DFT results

amorphous WO₃ surface (4.1 OH nm⁻²) representing the native oxide on W compared with the amorphous SiO₂ surface (4.1 OH nm⁻²), initial uptake of Hf(NO3)4 with no inhibitor, P_prec = 10 Pa | transition-state theory on r²SCAN+rVV10 (no better than guessing on published processes) (remark: this method missed its lab check on sticking probabilities; first steps on ideal surfaces, not a film's selectivity; one patch of a glass that a learned potential made; the slab has a lower form; this approach missed its lab check on selectivity; uptake on oxidised W may be too high) | log₁₀ of the uptake selectivity ratio, oxidized W over SiO₂, at 250 °C 2.6 | log₁₀ of the uptake selectivity ratio, oxidized W over SiO₂, at 350 °C 3.2